An In atom (bonded to 6 O; to 5 O without the defect; 4.00 Å from the defect) at interstitial H (charge -1; as a hydroxyl; nearest metals In at 2.6 Å, In at 2.8 Å, Ga at 2.9 Å, Ga at 3.0 Å and Ga at 3.4 Å) in amorphous In-Ga-O with In:Ga = 1:2 was studied in r2SCAN (remark: such values missed their lab check, which had only other elements; a learned potential made the glass; metals trap two of the electrons, and in HSE06 such forms are almost never as stable as charge +1), where its ¹¹⁵In quadrupole coupling C_Q (eQV_zz/h) equals -233 MHz and its η (EFG) equals 0.56.